Task: estimate the HSE06 hybrid DFT result for K2RbSb3Sn (010) (Cm, no. 8) (4.3 Å film) (remark: doubtful: it includes the strain energy of another functional's geometry).
Answer: surface energy per unit area 0.30 J m-2

Task: estimate the HISS result for AlGa2N2P (100) (Imm2, no. 44) (6.8 Å film).
Answer: theoretical band gap 3.34 eV

Task: estimate the HSE06 hybrid DFT result for Ge2PtZr2 (100) (P4/mbm, no. 127) (6.5 Å film).
Answer: valence band maximum below the vacuum level 3.90 eV

Task: estimate the HSE06 hybrid DFT result for a neutral Ga vacancy (site 2 of 3) in Ca2Rh3NiGa4 (P-4m2) (30-atom cell).
Answer: electronic DOS in a window of about ±0.4 eV centered on the Fermi energy 0.298 states/eV per atom

Task: estimate the r2SCAN+SOC result for a Zn atom occupying an In lattice site (Zn_In) in InMnTi2 (P4/mmm, no. 123) (1 in 8) (remark: doubtful: it includes the strain energy of another functional's geometry).
Answer: substitution energy E_sub -0.09 eV

Q: What does rMS-RPBEl give for As2Ba6Pt (010) (C2/m, no. 12) (6.9 Å film) (remark: doubtful: it includes the strain energy of another functional's geometry)?
A: The surface energy per unit area is 0.41 J m-2.

Task: estimate the OFR2 result for neutral Li in an interstitial position (Li_i) in SSe3W2 (Imm2, no. 44) (24-atom cell, from the pure elements) (remark: doubtful: it includes the strain energy of another functional's geometry).
Answer: energy of formation -0.11 eV

Task: estimate the r2SCAN meta-GGA result for the (110) surface of NbRu2RhAl2 (P4mm) (6.5 Å film).
Answer: mean nearest-neighbor separation 2.570 angstrom, vertical distance between the film's topmost and bottommost nuclei 4.609 angstrom and min. internuclear distance 2.521 angstrom